DFT (r2SCAN) predicts that NbTaV (Imma) has an electronic density of states near the Fermi level (within about 0.2 eV) of 1.258 states/eV per atom.